Relaxed structures from a DFT study of a free-standing (010) film of 6 cation layers cut from polar orthorhombic (Pca21) ZrO2; polar axis c, with 1 NH3 taken up on each face per 27 Å² cell

They can include metastable forms, forms that only their symmetry keeps from distorting, and reference structures, such as a clean host or a free molecule. Many lattices were held, and may come from another functional. Learned potentials proposed many of the starting structures, and made any amorphous part.

A film (6 H, 2 N, 24 O and 12 Zr atoms), relaxed in r2SCAN+rVV10:
44
Lattice="5.0847 0 0 0 5.2732 0 0 0 31.7" pbc="T T F"
H 1.611 4.532 7.001
H 0.004 4.683 7.238
N 0.861 4.323 7.651
H 0.767 3.3 7.8
O 2.845 0.996 8.605
O 0.284 1.816 8.637
Zr 1.247 0.332 9.591
Zr 3.783 2.326 9.763
O 2.525 3.97 10.49
O 5.064 3.938 10.559
O 2.449 1.302 11.118
O 4.999 1.302 11.102
Zr 1.219 2.861 11.969
Zr 3.761 5.052 11.969
O 3.112 3.307 12.932
O 0.57 4.596 12.959
O 3.153 0.665 13.726
O 0.601 1.97 13.713
Zr 1.258 0.187 14.685
Zr 3.802 2.456 14.683
O 5.072 3.883 15.645
O 2.529 4.032 15.643
O 5.072 1.252 16.067
O 2.53 1.402 16.064
Zr 1.259 2.828 17.027
Zr 3.8 5.098 17.024
O 3.143 3.315 17.996
O 0.609 4.618 17.984
O 3.111 0.689 18.75
O 0.569 1.977 18.778
Zr 1.218 0.233 19.74
Zr 3.761 2.424 19.74
O 2.456 3.983 20.608
O 4.991 3.982 20.593
O 2.522 1.348 21.15
O 5.067 1.314 21.22
Zr 1.239 2.957 21.947
Zr 3.788 4.952 22.12
O 2.823 3.47 23.074
O 0.299 4.282 23.107
H 3.321 1.991 23.911
N 3.422 0.97 24.062
H 2.575 0.61 24.495
H 4.185 0.767 24.699
